Calculated properties

Task: estimate the r2SCAN result for Ca3PdZn3 (C2/m).
Answer: energy of formation -0.41 eV per atom

Q: What does r2SCAN give for chromium(III) selenide (Cr2Se3) (No. 2)?
A: The net moment is 1.20 μB per atom.